compound; system; method; remark; result
gaseous In(OEt)3; name: triethoxoindium; binary-encounter-Bethe (BEB) theory on Hartree-Fock orbitals with an ωB97M-V threshold; not checked against measurements; "maximum total electron ionization cross section σ_max 24.5 Å²; peak position of the electron-impact ionization cross section 84 eV"
gaseous LuMe3; name: trimethyllutetium; binary-encounter-Bethe (BEB) theory on Hartree-Fock orbitals with an ωB97M-V threshold; "not checked against measurements; Hartree-Fock's electronic state may differ from DFT's"; "maximum total electron ionization cross section σ_max 14.2 Å²; peak position of the electron-impact ionization cross section 70 eV"
gaseous MnOBr; name: bromooxomanganese; binary-encounter-Bethe (BEB) theory on Hartree-Fock orbitals with an ωB97M-V threshold; "not checked against measurements; its ionization threshold is unsure; Hartree-Fock's electronic state may differ from DFT's; spin-contaminated"; "maximum total electron ionization cross section σ_max 8.26 Å²; peak position of the electron-impact ionization cross section 74 eV"
gaseous PH(NH2); name: amidohydridophosphorus; binary-encounter-Bethe (BEB) theory on Hartree-Fock orbitals with an ωB97M-V threshold; "not checked against measurements; a structure keeps a stray imaginary mode"; "maximum total electron ionization cross section σ_max 6.79 Å²; peak position of the electron-impact ionization cross section 64 eV"
gaseous CH3CF=CH2; name: 2-fluoropropene; binary-encounter-Bethe (BEB) theory on Hartree-Fock orbitals with an ωB97M-V threshold; -; maximum total electron ionization cross section σ_max 7.75 Å²
gaseous CH2Br; name: bromomethyl radical; binary-encounter-Bethe (BEB) theory on Hartree-Fock orbitals with an ωB97M-V threshold; not checked against measurements; "maximum total electron ionization cross section σ_max 6.73 Å²; peak position of the electron-impact ionization cross section 66 eV"
gaseous AlH2(iPr); name: dihydrido(isopropyl)aluminium; binary-encounter-Bethe (BEB) theory on Hartree-Fock orbitals with an ωB97M-V threshold; not checked against measurements; "maximum total electron ionization cross section σ_max 12.3 Å²; peak position of the electron-impact ionization cross section 67 eV"
gaseous InBr3(CO); name: tribromo(carbonyl)indium; binary-encounter-Bethe (BEB) theory on Hartree-Fock orbitals with an ωB97M-V threshold; not checked against measurements; "maximum total electron ionization cross section σ_max 17.6 Å²; peak position of the electron-impact ionization cross section 68 eV"
gaseous HiPr-fmd; name: N,N'-diisopropylformamidine; binary-encounter-Bethe (BEB) theory on Hartree-Fock orbitals with an ωB97M-V threshold; -; maximum total electron ionization cross section σ_max 22.1 Å²
gaseous SiF2I; name: difluoroiodosilyl radical; binary-encounter-Bethe (BEB) theory on Hartree-Fock orbitals with an ωB97M-V threshold; not checked against measurements; "maximum total electron ionization cross section σ_max 8.94 Å²; peak position of the electron-impact ionization cross section 72 eV"
gaseous HfF4(NHMe2); name: (dimethylamine)tetrafluorohafnium; binary-encounter-Bethe (BEB) theory on Hartree-Fock orbitals with an ωB97M-V threshold; "not checked against measurements; Hartree-Fock's electronic state may differ from DFT's"; "maximum total electron ionization cross section σ_max 13.8 Å²; peak position of the electron-impact ionization cross section 102 eV"
gaseous CCl2Br; name: bromodichloromethyl radical; binary-encounter-Bethe (BEB) theory on Hartree-Fock orbitals with an ωB97M-V threshold; not checked against measurements; "maximum total electron ionization cross section σ_max 11.5 Å²; peak position of the electron-impact ionization cross section 70 eV"
gaseous InBr3(OMe2); name: tribromo(dimethyl ether)indium; binary-encounter-Bethe (BEB) theory on Hartree-Fock orbitals with an ωB97M-V threshold; not checked against measurements; "maximum total electron ionization cross section σ_max 22.1 Å²; peak position of the electron-impact ionization cross section 70 eV"
gaseous Rh(MeCp)(CO)2; name: dicarbonyl(methylcyclopentadienyl)rhodium; binary-encounter-Bethe (BEB) theory on Hartree-Fock orbitals with an ωB97M-V threshold; "not checked against measurements; Hartree-Fock's electronic state may differ from DFT's"; "maximum total electron ionization cross section σ_max 22.8 Å²; peak position of the electron-impact ionization cross section 82 eV"
gaseous NI2; name: nitrogen diiodide; binary-encounter-Bethe (BEB) theory on Hartree-Fock orbitals with an ωB97M-V threshold; "not checked against measurements; its ionization threshold is unsure"; "maximum total electron ionization cross section σ_max 12.0 Å²; peak position of the electron-impact ionization cross section 58 eV"
gaseous Ge(OH)(dmamp); name: (1-dimethylamino-2-methyl-2-propoxo)(hydroxo)germanium; binary-encounter-Bethe (BEB) theory on Hartree-Fock orbitals with an ωB97M-V threshold; not checked against measurements; "maximum total electron ionization cross section σ_max 23.5 Å²; peak position of the electron-impact ionization cross section 79 eV"
gaseous GaMe(NMe2); name: (dimethylamido)(methyl)gallium; binary-encounter-Bethe (BEB) theory on Hartree-Fock orbitals with an ωB97M-V threshold; not checked against measurements; "maximum total electron ionization cross section σ_max 14.0 Å²; peak position of the electron-impact ionization cross section 74 eV"
gaseous C2H6; name: ethane; binary-encounter-Bethe (BEB) theory on Hartree-Fock orbitals with an ωB97M-V threshold; -; maximum total electron ionization cross section σ_max 6.13 Å²
gaseous ZnH(vinyl); name: hydrido(vinyl)zinc; binary-encounter-Bethe (BEB) theory on Hartree-Fock orbitals with an ωB97M-V threshold; not checked against measurements; "maximum total electron ionization cross section σ_max 8.06 Å²; peak position of the electron-impact ionization cross section 75 eV"
gaseous GeMe3(Me-amd); name: (N,N'-dimethylacetamidinato)trimethylgermane; binary-encounter-Bethe (BEB) theory on Hartree-Fock orbitals with an ωB97M-V threshold; not checked against measurements; "maximum total electron ionization cross section σ_max 26.4 Å²; peak position of the electron-impact ionization cross section 74 eV"
gaseous Ge(allyl)Me3; name: (allyl)trimethylgermane; binary-encounter-Bethe (BEB) theory on Hartree-Fock orbitals with an ωB97M-V threshold; not checked against measurements; "maximum total electron ionization cross section σ_max 19.6 Å²; peak position of the electron-impact ionization cross section 71 eV"
gaseous PtF6; name: platinum hexafluoride; binary-encounter-Bethe (BEB) theory on Hartree-Fock orbitals with an ωB97M-V threshold; "not checked against measurements; its ionization threshold is unsure; Hartree-Fock's electronic state may differ from DFT's"; "maximum total electron ionization cross section σ_max 8.91 Å²; peak position of the electron-impact ionization cross section 130 eV"
gaseous ZrCl(OMe)2; name: chlorodimethoxozirconium; binary-encounter-Bethe (BEB) theory on Hartree-Fock orbitals with an ωB97M-V threshold; "not checked against measurements; Hartree-Fock's electronic state may differ from DFT's"; "maximum total electron ionization cross section σ_max 15.9 Å²; peak position of the electron-impact ionization cross section 79 eV"
gaseous SiMe3(NH2); name: aminotrimethylsilane; binary-encounter-Bethe (BEB) theory on Hartree-Fock orbitals with an ωB97M-V threshold; not checked against measurements; "maximum total electron ionization cross section σ_max 14.5 Å²; peak position of the electron-impact ionization cross section 72 eV"